DFT results

near-interface P_Si in the HfSiO₄/Si(001) system, interface 1 (HfSiO₄ on the upper Si(001) face), 3.2 Å into the Si by DFT-HSE06 (remark: one site in one model; this method missed its lab check) → ε(+1/0) − E_VBM, Si 1.10 eV
H-decorated B_Si near the interface of SiO₂ on Si(001), interface model 2, Si side of interface 1, d = 2.8 Å by TASK (remark: one site in one model; one charge is only metastable; the same calculation in HSE06 missed its lab check) → ε(-1/-2) − E_VBM, Si 1.49 eV
Si dangling bond backed by N_2O, with added S, in the interface region of Si₄O₅N₂ on a Si(001) substrate, 1.9 Å into the a-Si₄O₅N₂ from interface 1 by DFT-r2SCAN (remark: one site in one model; a lower structure may be missing; the same calculation in HSE06 missed its lab check) → ε(0/-1) − E_VBM, Si 0.16 eV